Calculated properties

DFT (PBEsol) predicts that a Be substitutional on Ga in ZnInGaO₄ (zinc indium gallium oxide) (space group R3m, no. 160) (ordered cell, defect charge +1) has a Be self-force constant along the softest principal axis of 10.1 eV/Å², an on-site force constant of Be along the intermediate principal axis of 12.7 eV/Å² and a largest eigenvalue of the on-site force-constant matrix of Be of 15.3 eV/Å².
r2SCAN meta-GGA predicts that a Be substitutional on Sn in rutile SnO₂ (relaxed off-site Be configuration, -2 charge state) has a Be self-force constant along the softest principal axis of 4.4 eV/Å², an on-site force constant of Be along the intermediate principal axis of 13.8 eV/Å² and a largest eigenvalue of the on-site force-constant matrix of Be of 13.9 eV/Å².